Simulation summary

Q: What does rev-vdW-DF2 give for tmm adsorbed on Ru(10-11) (tmm: trimethylenemethane)?
A: The smallest bond length between C of the adsorbate and Ru of the surface is 2.15 Å and the longest carbon-carbon bond length in the adsorbate is 1.47 Å.